Simulation summary

| Formula | System | Method | Remark | Shortest lattice parameter of the pseudocubic cell [Å] | Pseudocubic lattice parameter b$_{pc}$, with a$_{pc}$ ≤ b$_{pc}$ ≤ c$_{pc}$ [Å] | Maximum pseudocubic lattice parameter [Å] |
|---|---|---|---|---|---|---|
| antipolar orthorhombic (Pbca) ZrO2 with Sr on 3.12% of the cation sites and compensating vacancies on 1.56% of the O sites | stress-free, one quasi-random Zr31SrO63 cell | r2SCAN | not checked against measurements | 5.052 | 5.126 | 5.283 |
| antipolar orthorhombic (Pbca) HfO2 with Ti on 9.38% of the cation sites | stress-free, one quasi-random Hf29Ti3O64 cell | r2SCAN+rVV10 | not checked against measurements | 4.962 | 5.027 | 5.196 |
| Hf$_{0.75}$Zr$_{0.25}$O$_2$:Ga (6.25 cat%) in the monoclinic P21/c phase with compensating V_O on 1.56% of sites | zero stress, one Hf$_{23}$Zr$_7$Ga$_2$O$_{63}$ special quasirandom structure (SQS) | HSE06 | not checked against measurements | 5.132 | 5.151 | 5.312 |
| monoclinic polymorph of Hf$_{0.5}$Zr$_{0.5}$O$_2$ (space group P21/c) | -2% biaxial strain relative to the polar phase's (001) plane, lowest-energy orientation for this phase, one Hf$_{16}$Zr$_{16}$O$_{64}$ SQS cell | r2SCAN | not checked against measurements | 4.950 | 5.161 | 5.383 |
| tetragonal (P42/nmc) phase of ZrO$_2$ doped with Bi on 12.5% of cation sites, with 3.12% of the O sites vacant for charge compensation | zero stress, one Zr$_{28}$Bi$_4$O$_{62}$ special quasirandom structure (SQS) | r2SCAN | not checked against measurements | 5.136 | 5.147 | 5.269 |
| monoclinic (P21/c) Hf0.5Zr0.5O2 with Ca on 3.12% of the cation sites and compensating vacancies on 1.56% of the O sites | clamped to the polar phase's (111) plane at +3% biaxial strain, in its own lowest orientation, one quasi-random Zr16Hf15CaO63 cell | r2SCAN | not checked against measurements | 5.003 | 5.175 | 5.355 |
| monoclinic (P21/c) HfO2 with Mn on 3.12% of the cation sites and compensating vacancies on 1.56% of the O sites | stress-free, one quasi-random Hf31MnO63 cell | r2SCAN+rVV10 | not checked against measurements | 5.096 | 5.177 | 5.266 |
| tetragonal Hf$_{0.5}$Zr$_{0.5}$O$_2$:Sn (P42/nmc, Sn at 6.25% of cations) | 0% biaxial strain relative to the polar phase's (111) plane, lowest-energy orientation for this phase, one Hf$_{15}$Zr$_{15}$Sn$_2$O$_{64}$ SQS cell | PBEsol | not checked against measurements | 5.057 | 5.060 | 5.200 |
| tetragonal (P42/nmc) phase of HfO$_2$ doped with Pb on 9.38% of cation sites, with 4.69% of the O sites vacant for charge compensation | zero stress, one Hf$_{29}$Pb$_3$O$_{61}$ special quasirandom structure (SQS) | r2SCAN+rVV10 | not checked against measurements; the tetragonal cell is distorted, and is tetragonal only on average | 5.098 | 5.104 | 5.164 |
| tetragonal (P42/nmc) ZrO2 with S on 6.25% of the anion sites | no external stress, supercell composition Zr$_{32}$O$_{60}$S$_4$ | r2SCAN+rVV10 | not checked against measurements; the tetragonal cell is distorted, and is tetragonal only on average | 5.167 | 5.185 | 5.323 |
| tetragonal (P42/nmc) phase of HfO$_2$ doped with Ca on 3.12% of cation sites, with 1.56% of the O sites vacant for charge compensation | 0% biaxial strain relative to the polar phase's (001) plane, lowest-energy orientation for this phase, one Hf$_{31}$CaO$_{63}$ SQS cell | r2SCAN | not checked against measurements; the tetragonal cell has distorted in this method | 5.034 | 5.088 | 5.251 |
| antipolar orthorhombic (Pbca) Hf0.5Zr0.5O2 with Ga on 6.25% of the cation sites and compensating vacancies on 1.56% of the O sites | clamped to the polar phase's (111) plane at 0% biaxial strain, in its own lowest orientation, one quasi-random Hf15Zr15Ga2O63 cell | LDA | not checked against measurements | 4.955 | 5.020 | 5.175 |
| monoclinic (P21/c) HfO2 with Mg on 3.12% of the cation sites and compensating vacancies on 1.56% of the O sites | clamped to the polar phase's (001) plane at -2% biaxial strain, in its own lowest orientation, one quasi-random Hf31MgO63 cell | PBEsol | not checked against measurements | 4.915 | 5.116 | 5.345 |
| antipolar orthorhombic Hf$_{0.5}$Zr$_{0.5}$O$_2$ (Pbca) with 6.25% of the cations replaced by Ta and 3.12% of the anions by N | zero stress, one Hf$_{15}$Zr$_{15}$Ta$_2$O$_{62}$N$_2$ special quasirandom structure (SQS) | r2SCAN+rVV10 | not checked against measurements | 5.005 | 5.064 | 5.230 |
| ZrO$_2$:Ti (Pca2₁, Ti on 6.25% of cation sites) | +3% biaxial strain relative to the polar phase's (001) plane, lowest-energy orientation for this phase, one Zr$_{30}$Ti$_2$O$_{64}$ SQS cell | LDA | not checked against measurements | 4.904 | 5.145 | 5.357 |
| P21/c monoclinic Hf$_{0.5}$Zr$_{0.5}$O$_2$ with cation-site Ga (6.25%) and anion-site F (3.12%) | zero stress, one Hf$_{15}$Zr$_{15}$Ga$_2$O$_{62}$F$_2$ special quasirandom structure (SQS) | r2SCAN | not checked against measurements | 5.132 | 5.168 | 5.334 |